First-principles data

According to SCAN, ordered In0.5Ga0.5AlSe3 in Cm (remark: doubtful: it includes the strain energy of another functional's geometry) has an energy of mixing from InAlSe3 and GaAlSe3 in the Cmc21 structure of 4.950 meV/atom.